[HSE06] oxygen vacancy with incorporated hydrogen near the interface between amorphous HfO2 and the amorphous InGaZn4O7 beneath it, 0.6 Å into the amorphous InGaZn4O7 from interface 1 (remark: one site in one model; a nearby site is lower; a lower state of another sort isn't counted; includes a wider rearrangement of the stack; a lower structure may be missing; the passivant doesn't stay bonded at the defect; binding against interstitial H probably comes from the glass's unlike sites, not an attraction; its depth differs with its charge; not checked against measurements): E_b(H) referenced to H interstitial 5.8 Å inside a-InGaZn4O7, bound > 0, E_F = midgap of a-InGaZn4O7 = 1.53 eV